Calculated properties

Within transition-state theory on r2SCAN+rVV10, the reaction [C11H19O2]* + Ru(EtCp)2 → EtCp* + [C11H19O2]Ru(EtCp)* (Ru(EtCp)2 = bis(ethylcyclopentadienyl)ruthenium) at a full inhibitor layer of 2,2,6,6-tetramethyl-3,5-heptanedione (enol) (bound by Hthd + OH* → C11H19O2* + H2O; 1.4 per nm²), less one molecule per cell, on a-SiO₂ with a surface OH coverage of 4.1 per nm² (1.45 nm² cell, gas at 10 Pa) (remark: not checked against measurements; from a constrained structure, not a true saddle; one patch of a glass that a learned potential made; the final products' energy is unknown; the slab has a lower form; with estimated vibrations) is found to have a common logarithm of the net per-site reaction rate in s⁻¹ at 150 °C, competition from other reactions ignored of -66.6, a common logarithm of the net per-site reaction rate in s⁻¹ at 250 °C, competition from other reactions ignored of -54.1 and a common logarithm of the net per-site reaction rate in s⁻¹ at 350 °C, competition from other reactions ignored of -45.6. The reaction [C2H2N3]H* + Hf(NMe2)4 → [C2H2N3]Hf(NMe2)3* + HNMe2 (Hf(NMe2)4 = tetrakis(dimethylamido)hafnium) at a full inhibitor layer of 1,2,4-triazole (bound by triazole → C2H3N3*; 3.8 per nm²) on pristine Ru(0001) (1.57 nm² cell, gas at 10 Pa) was studied in transition-state theory on rev-vdW-DF2//r2SCAN+rVV10 (remark: not checked against measurements; with estimated vibrations), where its common logarithm of the net per-site reaction rate in s⁻¹ at 150 °C, competition from other reactions ignored equals -10.4, its common logarithm of the net per-site reaction rate in s⁻¹ at 250 °C, competition from other reactions ignored equals -9.7 and its common logarithm of the net per-site reaction rate in s⁻¹ at 350 °C, competition from other reactions ignored equals -9.2. Within transition-state theory on optB88-vdW//r2SCAN+rVV10, the reaction [C5H9O2]* + MoCl5 → Cl* + [C5H9O2]MoCl4 at a full inhibitor layer of pivalic acid (bound by tBuCOOH + NH2* → C5H9O2* + NH3; 3.4 per nm²), less one molecule per cell, on non-crystalline Si₃N₄ with 4.3 surface NH₂ and 4.3 surface NH per square nanometer (1.16 nm² cell, gas at 10 Pa) (remark: not checked against measurements; its edge-sharing tetrahedra may be unusually reactive; one patch of a glass that a learned potential made; the slab has a lower form; with estimated vibrations) is found to have a common logarithm of the net per-site reaction rate in s⁻¹ at 250 °C, competition from other reactions ignored of -17.4, a common logarithm of the net per-site reaction rate in s⁻¹ at 400 °C, competition from other reactions ignored of -14.0 and a common logarithm of the net per-site reaction rate in s⁻¹ at 550 °C, competition from other reactions ignored of -11.8. Within transition-state theory on r2SCAN+rVV10, the reaction [C4H10N]* + MoCl5 → Cl* + [C4H10N]MoCl4* at a full inhibitor layer of butylamine (bound by BuNH2 → C4H10N* + ½ H2; 6.1 per nm²), less one molecule per cell, on pristine W(110) (1.48 nm² cell, gas at 10 Pa) (remark: not checked against measurements; from a constrained structure, not a true saddle; the adsorbed precursor is ionized, so this holds only at about one per cell; the rate leaves out the wait in a deeper state, so may be far too fast; the top may be a constrained point on the way into the layer; with estimated vibrations) is found to have a common logarithm of the net per-site reaction rate in s⁻¹ at 250 °C, competition from other reactions ignored of 4.1, a common logarithm of the net per-site reaction rate in s⁻¹ at 400 °C, competition from other reactions ignored of 4.1 and a common logarithm of the net per-site reaction rate in s⁻¹ at 550 °C, competition from other reactions ignored of 4.0. Within transition-state theory on r2SCAN+rVV10, the reaction [C6H6N]* + Hf(MeCp)2Me(OMe) → Me* + [C6H6N]Hf(MeCp)2(OMe) (Hf(MeCp)2Me(OMe) = methoxo(methyl)bis(methylcyclopentadienyl)hafnium) at a full inhibitor layer of aniline (bound by aniline + OH* → C6H6N* + H2O; 4.2 per nm²), less one molecule per cell, on amorphous HfO2 with 6.7 OH per nm² (1.19 nm² cell, gas at 10 Pa) (remark: not checked against measurements; one patch of a glass that a learned potential made; with estimated vibrations) is found to have a common logarithm of the net per-site reaction rate in s⁻¹ at 150 °C, competition from other reactions ignored of -22.3, a common logarithm of the net per-site reaction rate in s⁻¹ at 250 °C, competition from other reactions ignored of -18.8 and a common logarithm of the net per-site reaction rate in s⁻¹ at 350 °C, competition from other reactions ignored of -16.5.